Q: What does PBEsol give for the (110) surface of CrNi5Zn4 in P4/mmm (5.5 Å film) (remark: doubtful: the cells may be in different spin or electronic states, so their differences needn't come from the stated change)?
A: The work function is 4.66 eV.

Task: estimate the optB86b-vdW result for the Sb_Ge defect (site 1 of 11) in monoclinic SnGe11 in Pm (site fraction 1/44) (remark: doubtful).
Answer: density of states within about 0.4 eV of the Fermi level 0.109 states/eV per atom

Q: What does r2SCAN give for the neutral V_Fr defect in rhombohedral Ag3Rb2FrSb2 in R-3m (32-atom supercell)?
A: The mean outward shift of the defect site's first shell of neighbours is -0.042 Å and the largest shift of a host atom is 0.228 Å.

Q: What does PET-OMat-S (machine-learned potential) give for a (110)-oriented surface of Heusler InAg2Dy (4.9 Å thick film)?
A: The surface energy is 0.88 J/m².

Task: estimate the PBEsol result for the neutral V_Pt defect (4-fold site) in tetragonal AlPt2LaSi in P4/nmm (40-atom supercell).
Answer: density of states within about 0.4 eV of the Fermi level 0.661 states/eV per atom

Q: What does PET-MAD-S 1.6 (machine-learned potential) give for the (100) surface of Li2GeF6 in P42/mnm (9.2 Å film)?
A: The surface energy is 0.97 J/m².

Task: estimate the SevenNet-l3i5 (machine-learned potential) result for the Al_Pt defect in rhombohedral Ga2Zn2Pt2Mg in R-3m (site fraction 1/8).
Answer: substitution energy 1.74 eV

Task: estimate the MACE-MPA-0+D3(BJ) (machine-learned potential) result for the In_Ga defect (site 5 of 5) in monoclinic Al2Ga5Sb7 in Cm (site fraction 1/15).
Answer: substitution energy 0.21 eV

Q: What does HSE06 give for Rb2HgO2 in I4/mmm?
A: The calculated smallest direct gap is 3.640 eV.

Q: What does WC give for trigonal V2ZnO4 in P3m1?
A: The density of states within about 0.4 eV of the Fermi level is 0.581 states/eV per atom, the spin polarisation near the Fermi level is 80.85 % and the largest spin moment on one atom is 1.826 μB.
Experimentally, V2ZnO4 (spinel) has an ordered moment of 0.6 μB (for V, approximate, below Néel temperature).

Task: estimate the PBEsol result for the Ge_Al defect in monoclinic H6AlO4I in C2/c (site fraction 1/4) (remark: doubtful).
Answer: calculated widest gap near the Fermi level 2.248 eV

Task: estimate the r2SCAN result for Ti3VN4 in Pm-3m (remark: doubtful: the cells may be in different spin or electronic states, so their differences needn't come from the stated change).
Answer: bulk modulus 283 GPa

Q: What does PBEsol+DMFT give for a neutral Cu vacancy in Ni5Cu4 in I4/mmm (27-atom cell)?
A: The largest lasting moment of a d shell in the paramagnet is 0.391 μB and the largest instantaneous moment of a d shell is 1.029 μB.

Task: estimate the HSE06 result for a (100)-oriented surface of orthorhombic Cd2MgSSe2 in Imm2 (12.6 Å thick film).
Answer: calculated band gap 2.67 eV

Task: estimate the HSE06 result for tetragonal MnY2AsO8 in I-4m2.
Answer: calculated band gap 3.24 eV

Task: estimate the r2SCAN+rVV10 result for a (010)-oriented surface of orthorhombic MnIn2TeO8 in Cmmm (10.4 Å thick film).
Answer: electron affinity 6.56 eV

Q: What does r2SCAN give for Cl substituting for F in CaAgF4 in I4/mcm (1 in 16)?
A: The lattice constant a is 5.599 Å, the lattice constant c is 11.02 Å, the mean distance from the doped site to its 3 nearest neighbours is 2.568 Å and the change in volume per atom is 4.609 %.

Q: What does LDA give for a (101)-oriented surface of tetragonal GaTi3N in P4/mbm (13.5 Å thick film)?
A: The density of states within about 0.2 eV of the Fermi level is 0.911 states/eV per atom.

Task: estimate the HSE06 result for the (110) surface of CoPt2 in I4/mmm (7.6 Å film).
Answer: net magnetic moment 1.00 μB per atom

Task: estimate the LDA result for cubic InPd3 in Pm-3m.
Answer: density of states within about 0.4 eV of the Fermi level 0.760 states/eV per atom

Task: estimate the PBEsol result for a (100)-oriented surface of orthorhombic ordered Mg0.4Cd0.6Te in Imm2 (9.2 Å thick film).
Answer: ionization potential 5.54 eV

Q: What does PBEsol give for Se substituting for Bi in Bi4Ge3O12 in I-43d (1 in 8)?
A: The substitution energy is 4.35 eV.

Q: What does PBEsol give for Ga substituting for Cd in RuCd2C6N6 in P-31m (1 in 6)?
A: The net spin moment of the cell is 1 μB and the largest spin moment on one atom is 0.180 μB.

Q: What does PBEsol give for the Ba_Cs defect in tetragonal ThCs2Br5I in I4mm (site fraction 1/8)?
A: The net spin moment of the cell is 1 μB and the largest spin moment on one atom is 0.182 μB.

Q: What does PET-OMAD-S (machine-learned potential) give for monoclinic Pt2Rh3Ir2 in C2/m?
A: The shear modulus (Hill average) is 172.5 GPa, the Young's modulus (Hill average) is 437.8 GPa, the highest zone-centre vibration of the computed cell is 218.7 cm⁻¹, the Poisson's ratio (Hill average) is 0.269, the longitudinal speed of sound in a polycrystal is 5.462 km/s and the transverse speed of sound in a polycrystal is 3.070 km/s.

Q: What does r2SCAN give for the Pd_Si defect in hexagonal Co3Si in P63/mmc (site fraction 1/6) (remark: doubtful: the cells may be in different spin or electronic states, so their differences needn't come from the stated change)?
A: The density of states within about 0.4 eV of the Fermi level is 0.890 states/eV per atom and the net spin moment of the cell is 26.8 μB.

Task: estimate the r2SCAN result for the (110) surface of TaSi2C3 in Cmc21 (14.7 Å film).
Answer: work function 3.47 eV

Task: estimate the PBEsol result for a neutral Sr-on-Ca antisite (next to 4 Au, 8 Ca and 1 Sr) in SrCa2Au in P4mm (32-atom cell, from the pure elements).
Answer: formation energy 0.12 eV

Q: What does r2SCAN+SOC give for the Nb_Ti defect in monoclinic TiAl3 (titanium trialuminide) in C2/m (site fraction 1/9)?
A: The density of states within about 0.4 eV of the Fermi level is 0.499 states/eV per atom.

Q: What does HSEsol give for the (001) surface of Sr2SnS3 in C2/c (15.9 Å film) (remark: doubtful: it includes the strain energy of another functional's geometry)?
A: The surface energy is 0.44 J/m².

Task: estimate the r2SCAN result for triclinic SnAu2SrSeS3 in P1 (remark: doubtful: the cell and its end members may not have kept one structure).
Answer: energy of mixing from SrAu2SnSe4 and SrAu2SnS4 in the I222 structure 0.984 meV/atom

Q: What does HSE06 give for the S_O defect (site 3 of 6) in triclinic NbZnLaBaO6 in P1 (site fraction 1/24)?
A: The lattice constant a is 5.811 Å, the lattice constant b is 5.835 Å, the lattice constant c is 5.776 Å, the mean distance from the doped site to its 2 nearest neighbours is 2.364 Å and the change in volume per atom is 3.988 %.